DFT results

The reaction Si-O + NH3 → Si-NH2 + H-O of one molecule with one Si-O bond in vitreous SiO2 (at one 1.63 Å bond picked for a low transition state, with the attacked Si bonded to 4 O, and the leaving O to 2 Si at an angle of 143° to the bond) was studied in PBE0-D3(BJ) on r²SCAN+rVV10 geometries (remark: barely checked against measurements; a learned potential made the glass; other bonds change too; probably about 0.2 eV too low, to judge by coupled cluster on molecules; includes the molecule's move from another atom, where it may react more easily), where its barrier to reaction from the molecule's energetically most favourable state beside the bond equals 0.96 eV.